perovskite polymorph of KNbO3, (001) film at +1% biaxial strain, space group Amm2, pseudocubic axes a ≤ b, single domain at 0 K and fixed strain by LDA (remark: the same calculation in r2SCAN+rVV10 missed its lab check; functionals disagree over twofold along one direction; the cell is polar, so this may be a frozen ferroelectric's response) -> mean static permittivity 90.2, static permittivity normal to the film 198, static permittivity along a 36.6, static permittivity along b 36.6, static permittivity along c 198
2D MoS2 (one monolayer thick) after uptake of 5.7 H atoms per nm², reaction 1/2 H2(g) → H(surface), 1.40 nm² supercell by r2SCAN+rVV10 (remark: not checked against measurements; this coverage is unstable against its neighbours, or a lower structure was missed) -> mean reaction energy (from zero up to this coverage) 1.33 eV, mean reaction energy (from 2.9 per nm² up to this coverage) 1.16 eV
Mo3Al (space group Pm-3n), suspended (111)-oriented film, 0.46 nm in thickness,, 7-atomic-layer slab, Al termination on both surfaces, 300 K, current ∥ [1-21] by PBEsol + non-self-consistent spin-orbit coupling on rescaled r2SCAN geometries (remark: not checked against measurements) -> ballistic conductance per width (Fermi level shifted by -0.2 eV) 1.15 G₀/nm, ballistic conductance per width (Fermi level shifted by -0.1 eV) 2.05 G₀/nm, ballistic conductance per width (Fermi level shifted by +0.1 eV) 2.35 G₀/nm, ballistic conductance per width (Fermi level shifted by +0.2 eV) 2.38 G₀/nm
Sr4Hf3O10 (space group P21/c) by LDA (remark: the Ruddlesden-Popper cell can't hold tilts that may lower it) -> static dielectric constant (at 0 K) 24.4
4H-SiC, nickel interstitial, 4H polytype, charge +1, spin 1/2, about Cs symmetry, nucleus: Ni with 4 C at 1.90 to 2.07 Å and 6 Si at 2.22 to 2.37 Å, part of the defect and with the most spin by HSE06 -> net spin on the atom (in its Voronoi cell) 0.642 electrons, net s spin on the atom (in its PAW sphere) 0.003 electrons, net p spin on the atom (in its PAW sphere) 0.005 electrons, net d spin on the atom (in its PAW sphere) 0.630 electrons
polar orthorhombic ZrO2 with Ge substituting for 6.25% of the cations, (001) epitaxial film, biaxial strain of -2%, alloy modelled by one Zr30Ge2O64 SQS, spatially uniform switching via a tetragonal structure by LDA (remark: the same calculation in r2SCAN+rVV10 missed its lab check; real films switch at far lower fields) -> intrinsic coercive field from the path's steepest slope (forward) 14.0 MV/cm, intrinsic coercive field from the path's steepest slope (backward) 12.0 MV/cm
adlayer of TiCp on Al-terminated γ-TiAl(110), supercell area of 1.37 nm² by optB88-vdW//rev-vdW-DF2 (remark: not checked against measurements; the program warned about an electronic state) -> mean formation energy per adsorbate (1.5 per nm², against Ti(s), CH4(g) and H2(g)) 3.68 eV
the gas-phase dissociative electron attachment e⁻ + MoClBr → MoCl⁻ + Br by PBE0-D3(BJ)//ωB97X-D3(BJ) (remark: not checked against measurements; a ground state's spin is unsure) -> thermochemical threshold energy at 0 K 2.18 eV